Calculated properties

Ta₂MnCo (P4/mmm, tetragonal), V_{Ta}× defect, relative to the pure elements, supercell of 32 atoms | PBEsol | energy of formation: 2.7 eV